Computed values

r²SCAN run on Fe13Pt3 (No. 38), (001) surface plane finished: surface energy per unit area = 2.21 J/m2
r²SCAN run on SrPd3O6 (No. 65) finished: E_f = -1.09 eV atom⁻¹
GGA-PBEsol run on La3Ge (No. 86), (111) surface plane finished: work function Φ = 2.84 eV
HSE run on hilgardite-1A (Ca2B5O9Cl·H2O) finished: calculated Eg (direct) = 7.07 eV